Computed values

Crystal & Symmetry & Case & Functional & Remark & Result \\
\hline
MoSTe & - & two-dimensional crystal, parallel-stacked bilayer with S in the hollow position & optB88-vdW & doubtful & vacuum work function 3.64 eV \\
CrN$_2$Ti & No. 123 & SL with (m, n) = (3, 3) & PBEsol & not the ground state & ΔE$_f$ -1.20 eV per atom \\